We ran r²SCAN on Zn substituting for In in In2AlBSb4 in Pmm2 (1 in 8) and found that its unit-cell edge length a is 4.254 Å, its lattice constant b is 8.585 Å, its c lattice constant is 6.232 Å, its average bond length at the dopant site (4 nearest neighbors) is 2.621 Å and its ΔV$_{atom}$/V$_{atom}$ is -1.802 %. We ran r²SCAN on Ag$_2$CuPO$_4$ in #1 and found that its unit-cell edge length a is 4.930 Å, its lattice constant b is 4.939 Å and its c lattice constant is 5.209 Å. We ran r2SCAN+D3(BJ) on Sb substituting for Se in NbW3S6Se2 in Imm2 (1 in 4) and found that its unit-cell edge length a is 3.241 Å, its lattice constant b is 25.09 Å, its c lattice constant is 5.632 Å, its average bond length at the dopant site (3 nearest neighbors) is 2.775 Å and its ΔV$_{atom}$/V$_{atom}$ is 1.014 %. When Co substituting for Cd (Co$_{Cd}$) in chalcopyrite cadmium tin arsenide (1 in every 8 substituted) is calculated with r²SCAN, the unit-cell edge length a is 6.099 Å, the c lattice constant is 11.89 Å, the average bond length at the dopant site (4 nearest neighbors) is 2.276 Å and the ΔV$_{atom}$/V$_{atom}$ is -2.633 %.